Compound & Symmetry & System & Method & Remark & Formation energy [eV] \\
\hline
ordered Sc$_{0.25}$In$_{0.5}$Al$_{0.25}$N & No. 166 & neutral oxygen in an interstitial position, relative to the pure elements, supercell of 32 atoms & DFT (LDA) & doubtful: it includes the strain energy of another functional's geometry & -0.5 \\
Y$_2$AgZn$_4$Al$_3$ intermetallic & No. 115 & neutral missing zinc atom (site 2 of 3), relative to the pure elements, supercell of 30 atoms & DFT (r2SCAN) & doubtful & 1.1 \\
InSb2O4Br & P4/mmm & neutral H interstitial, 32-atom cell, from the pure elements & hybrid DFT (HSE06) & doubtful: it includes the strain energy of another functional's geometry & 1.9 \\
ordered W$_{0.25}$Mo$_{0.75}$Se$_{1.5}$Te$_{0.5}$ & No. 44 & neutral missing selenium atom (site 2 of 3), relative to the pure elements, supercell of 24 atoms & r2SCAN+rVV10 & - & 3.5 \\
Sc$_4$GeSe$_3$ & No. 139 & neutral missing selenium atom (site 1 of 2), relative to the pure elements, supercell of 32 atoms & PET-OMAD-S (machine-learned potential) & - & 4.2 \\
ordered Mg$_{0.5}$Zn$_{0.5}$O & No. 26 & neutral hydrogen in an interstitial position, relative to the pure elements, supercell of 32 atoms & r2SCAN+rVV10 & - & 2.0 \\
ordered Ta$_{0.375}$Nb$_{0.625}$P & No. 1 & neutral missing tantalum atom (site 1 of 2), relative to the pure elements, supercell of 32 atoms & DFT (PBEsol) & - & 4.7 \\
FePtPdNi$_5$ intermetallic & No. 123 & neutral missing platinum atom, relative to the pure elements, supercell of 32 atoms & SevenNet-l3i5 (machine-learned potential) & - & 1.0 \\